First-principles data

crystal	symmetry	case	method	result
tetragonal SmS₂	No. 129	-	r2SCAN+D3(BJ)	electronic density of states near the Fermi level (within about 0.2 eV) 1.187 states/eV per atom; largest single-site spin moment (m_max) 5.054 μ_B
kotulskite (PdTe)	P63/mmc	-	SCAN	electronic density of states near the Fermi level (within about 0.2 eV) 0.494 states/eV per atom; mean Fermi speed 6.111 10⁵ m/s
orthorhombic GaCu₂Y₂	No. 65	-	BEEF-vdW	electronic density of states near the Fermi level (within about 0.2 eV) 0.729 states/eV per atom
Ce2FeNiN	P4/mmm	-	rMS-RPBEl	electronic density of states near the Fermi level (within about 0.2 eV) 1.817 states/eV per atom
tetragonal Zn₅RuSc	No. 123	-	vdW-DF2	electronic density of states near the Fermi level (within about 0.2 eV) 0.679 states/eV per atom
tetragonal Al₂HgNi₃	No. 123	on the lattice of Ni3ZnAl2	SG4	electronic density of states near the Fermi level (within about 0.2 eV) 0.429 states/eV per atom
TiTa2S2Se4	P3m1	-	rMS-RPBEl	electronic density of states near the Fermi level (within about 0.2 eV) 0.687 states/eV per atom
tetragonal SnSe₃	No. 129	-	HSE06 hybrid DFT	electronic density of states near the Fermi level (within about 0.2 eV) 0.309 states/eV per atom; polycrystalline shear modulus in the Voigt-Reuss-Hill approximation 18.95 GPa; VRH Young's modulus 48.01 GPa; C11 134.4 GPa; C12 71.07 GPa; C13 7.77 GPa